{"formula": "triclinic iron metagermanate (FeGeO3)", "sg": "No. 2", "xc": "r²SCAN+U", "shear modulus [GPa]": 49, "Young's modulus [GPa]": 132}
{"formula": "monoclinic FeB2P3O12", "sg": "No. 5", "case": "temperature: 300", "xc": "Boltzmann equation in PET-OMat, on a structure that the potential relaxed and DFT didn't", "mean lattice thermal conductivity at 300 K by the Boltzmann equation in a learned potential [W/(m K)]": 4.49, "lattice thermal conductivity in its best direction at 300 K by the Boltzmann equation in a learned potential [W/(m K)]": 6.89, "lattice thermal conductivity in its worst direction at 300 K by the Boltzmann equation in a learned potential [W/(m K)]": 2.81, "ratio of the best direction's lattice thermal conductivity to the worst's at 300 K by the Boltzmann equation in a learned potential": 2.45, "mean lattice thermal conductivity with one isotope of each element at 300 K by the Boltzmann equation in a learned potential [W/(m K)]": 4.50, "mean width of the phonons, as a share of their frequency, at 300 K by the Boltzmann equation in a learned potential [%]": 2.21}